Computed values

bixbyite In2O3 (space group Ia-3), Os on In's site, charge +1, spin 1, on the In site with 6 O at a mean 2.18 Å, about Ci symmetry, nucleus: In with 6 O at 2.12 to 2.29 Å, 3.35 Å from the atom with the most spin, mean of 2 alike by HSE (remark: the isotropic part lacks core polarization) -> smallest-magnitude principal value of the ¹¹⁵In hyperfine tensor 106 MHz, intermediate-magnitude principal value of the ¹¹⁵In hyperfine tensor 106 MHz, A(¹¹⁵In) principal value (largest in magnitude) 116 MHz